First-principles data

RPBE run on LaPdCu4 [R3m], at 3 GPa finished: theoretical band gap = 0.00 eV